## InAl5P6 [C222], neutral Al vacancy (site 2 of 3), 24-atom cell, from the pure elements
DFT (r2SCAN) results
remark: doubtful: the cell, or its vacuum, may be too small for this result
formation energy E_f: 4.46 eV

## SnAuAs [P3m1]
SevenNet-0 (machine-learned potential) results
volume: 23.0 A^3/atom

## YLa2Mg [I-4m2], (100) face, film thickness 7.4 Å
r2SCAN+rVV10 results
vacuum work function: 3.07 eV

## Ag3PS4 [Pmn21], Si substituting for S (site 2 of 3), 1 in 16
DFT (PBEsol) results
ΔE_sub: 1.79 eV

## CaMgLa2 [P4/mmm]
DFT (PBEsol) results
N(E) within ~0.4 eV of EF: 1.223 states/eV per atom

## Ag [Fm-3m], Zr substituting for Ag, 1 in 27
AM05 results
remark: doubtful: it includes the strain energy of another functional's geometry
ΔE_sub: 0.37 eV

## Pt3RuZr2Si4 [P-4m2]
DFT (r2SCAN) results
cell parameter a: 3.914 Å
c: 10.43 Å

## TaCr2 [Fd-3m], Li substituting for Cr, 1 in 16
OFR2 results
N(E) within ~0.4 eV of EF: 0.820 states/eV per atom

## TiNb2N3 [P-6m2], neutral Ti vacancy, 48-atom cell, from the pure elements
PET-OMAD-S (machine-learned potential) results
formation energy E_f: 3.56 eV

## NiPd6Co2 [Fmmm], (001) face, film thickness 11.4 Å
DFT (r2SCAN) results
net magnetization: 0.81 μB/atom

## Ca2AgCu3P4 [P-4m2], Sb substituting for P (site 3 of 3), 25% Sb
TASK results
N(E) within ~0.4 eV of EF: 0.311 states/eV per atom

## HfRb4Te4 [I-42m], P_{Te} defect, 1-in-16 replacement
r2SCAN+rVV10 results
remark: doubtful: it includes the strain energy of another functional's geometry
ΔE_sub: 2.29 eV

## VRbBr3, film with its surfaces parallel to the (10-10) planes, roughly 13 Å in thickness, outermost Rb sites occupied by Na
hybrid DFT (HSE06) results
ionization potential: 5.13 eV

## BiNi2LaSb [P4/nmm], (100) face, film thickness 6.8 Å
DFT (r2SCAN) results
vacuum work function: 3.93 eV

## CdBeSe2 [I-42d], Mg_{Be} defect, 1-in-8 replacement
MACE-MPA-0 (machine-learned potential) results
ΔE_sub: -0.86 eV

## SnPd2Ti2 [R-3m], (0001) face, film thickness 9.5 Å
vdW-DF results
net magnetization: 0.08 μB/atom